DFT results

PBEsol on HSE06 geometries gives C on O's site next to F on O's site in bixbyite In2O3 (Ia-3) (charge 0, spin 1/2, about C1 symmetry, nucleus: In with 5 O at 2.18 to 2.21 Å and 1 C at 2.33 Å, 2.33 Å from the atom with the most spin) (remark: this charge is never the stable one; the isotropic part lacks core polarization) an isotropic part of the ¹¹⁵In hyperfine interaction of 302 MHz and a ¹¹⁵In anisotropic HF coupling A_aniso (A∥ = A_iso + 2A_aniso) of 31.7 MHz.